Compound  Symmetry  Case  Theory  Remark  Result  measured
ordered Hg₀.₄₅Cd₀.₄₅Zn₀.₁Te₀.₂S₀.₈  #81  -  r²SCAN+rVV10, from the elastic constants  -  vL (polycrystal) 3.55 km s⁻¹; polycrystalline transverse sound velocity 1.58 km s⁻¹; Debye temperature (TD) derived from the elastic tensor 177 K  -
Hf₄PbO₂  #194  -  r²SCAN  -  volume 16.5 Å^3/atom  -
TaVC₂  #141  -  r²SCAN  -  max. atomic moment 0.82 μ_B; magnetisation μ0M 0.00 T; Fermi-level spin polarization magnitude 0.00 %; ferromagnetic stabilization energy relative to the lowest competing magnetic order -54 meV per magnetic atom  -
NiCuZn₂  #123  (100) facet, spin-unpolarized  r²SCAN  -  surface energy per unit area 1.60 J/m^2  -
ordered TlGe₀.₅Si₀.₅Te₂  #121  -  r²SCAN+rVV10  -  formation energy -0.18 eV/atom  -
Mg₂Cu₃Be  #212  (310) facet  r²SCAN  -  WF 4.00 eV  -
Ge  #10  -  r²SCAN+rVV10  -  computed energy gap 0.00 eV  -
Ta₁₀Ge₆Si  #162  -  r²SCAN  -  crystal density 13.59 g/cm³; energy above the convex hull of competing phases 65 meV/atom; cohesive energy of the solid 6.65 eV/atom; density of states at the Fermi level 0.50 per eV per atom  -
AlSbO₃(SeO₃)  #143  -  r²SCAN+D4  -  formation energy -1.59 eV/atom  -
Co₂Au₃Al₃  #123  -  r²SCAN  the magnetic order is undecided  max. atomic moment 0.85 μ_B; magnetisation μ0M 0.14 T; Fermi-level spin polarization magnitude 12 %; ferromagnetic stabilization energy relative to the lowest competing magnetic order 0.0 meV per magnetic atom  -
Sc₂₄Mg₈B₃₂F₃  #156  -  r²SCAN, for its lowest face  -  surface formation energy per unit area 0.28 J/m^2; work function 3.83 eV  -
Zr3Ti2Si3  P63/mcm  (11-20) surface  r²SCAN  -  surface energy per unit area 2.36 J/m^2  -
Cd3BeO4  Pnma  -  r²SCAN  -  shear elastic modulus 29 GPa; E-modulus 81 GPa  -
AlTiTe₃Cl  #6  (001) facet  r²SCAN+D4  -  surface energy per unit area 0.08 J/m^2  -
Ag₂Te  #19  -  r²SCAN+rVV10  -  crystal density 8.34 g/cm³; energy above the convex hull of competing phases 6 meV/atom; cohesive energy of the solid 3.01 eV/atom  Ag2Te (P21/c): cohesive energy 2.82 eV per atom (heats of formation); Ag2Te (hessite, III, monoclinic, P21/c): density 8.405 g/cm³ (298 K, X-ray density)
KLa₆Hf₁₀Se₆S₂₀  #12  -  r²SCAN  -  crystal density 5.77 g/cm³; cohesive energy of the solid 5.79 eV/atom; density of states at the Fermi level 0.298 per eV per atom  -